DFT results

| Compound | Space group | Theory | Atomic volume [A^3/atom] |
|---|---|---|---|
| hexagonal Hf$_{3}$Zr$_{3}$MnSb$_{2}$ | P-62m | DFT-r2SCAN | 21 |